Calculated properties

A surface Zn atom (bonded to 3 O, and to Cl of the adsorbate; 1.4 Å below the adsorbate-free surface's top heavy atom; Zn-O 1.95 to 1.97 Å, Zn-adsorbate Cl 2.44 Å) beside intact adsorbed HfCl4 on hydroxylated (0001) surface of wurtzite ZnO with 5.6 bridging OH groups per nm² (adsorbed at an areal density of 0.92/nm²) was studied in PBEsol ΔSCF on r²SCAN+rVV10 geometries (remark: its lab check passed, but had no case like this; the slab has an unscreened polarization field; the slab's own field lowers the top's lines by roughly 0.2 eV against the substrate's; its calibration, in a metal, may not carry over; a bond of the surface opens), where its E_B(Zn 2p3/2) (adsorbate-free surface E_vac = 0, calibrated to one experimental line) equals 1024.76 eV.